Calculated properties

Si(100)-(2×1), with one OH and one H on each dimer, and every OH on the same side of the row, loss peak (mostly the O-H stretch of OH bonded to Hf and Si) in the infrared difference spectrum (after less before, reacting groups only, field normal to the surface, 20 cm-1 line width) of the step O-H* + O-HfCl3* → (O)2HfCl2* + HCl (earlier: HfCl4 binds at O-H and loses Cl as HCl), 1.2 nm² cell by r2SCAN+rVV10 (remark: not checked against measurements; the product may have lower forms) => infrared intensity lost (per cell, as that of one line of the same height) 17 km/mol
α-cristobalite SiO2(101) with a single-silanol density of 4.9 nm⁻², loss peak (mostly the Si-O stretch of O bonded to Hf and Si) in the infrared difference spectrum (after less before, reacting groups only, field normal to the surface, 20 cm-1 line width) of the step Hf-O-H* + Hf(NMe2)4 → Hf-O-Hf(NMe2)3* + HNMe2 (earlier: HfCl4 binds at O-H and loses Cl as HCl, then H2O replaces the grafted group's Cl with OH, releasing HCl (three times)), A_cell = 1.6 nm² by r2SCAN+rVV10 (remark: not checked against measurements; the product may have lower forms) => infrared intensity lost (per cell, as that of one line of the same height) 120 km/mol
otherwise clean Si0.25Ge0.75(001)-2×1, loss peak (mostly the Si-H stretch of SiH bonded to two Ge and Si) in the infrared difference spectrum (after less before, reacting groups only, field normal to the surface, 20 cm-1 line width) of the step H* + H* → H2(g) (at neighbouring atoms of two dimers in one row (Si-H and Si-H)), A_cell = 2.5 nm² by r2SCAN+rVV10 (remark: not checked against measurements; the product may have lower forms) => infrared intensity lost (per cell, as that of one line of the same height) 17 km/mol
OH-terminated amorphous HfO2 (6.7 OH nm⁻²), loss peak (mostly the bend of OH bonded to two Hf) in the infrared difference spectrum (after less before, reacting groups only, field normal to the surface, 20 cm-1 line width) of the step O-H* + O-HfCl3* → (O)2HfCl2* + HCl (earlier: HfCl4 binds at O-H and loses Cl as HCl), A_cell = 1.2 nm² by r2SCAN+rVV10 (remark: not checked against measurements; one small patch, and a learned potential made the glass; the product may have lower forms) => infrared intensity lost (per cell, as that of one line of the same height) 5.1 km/mol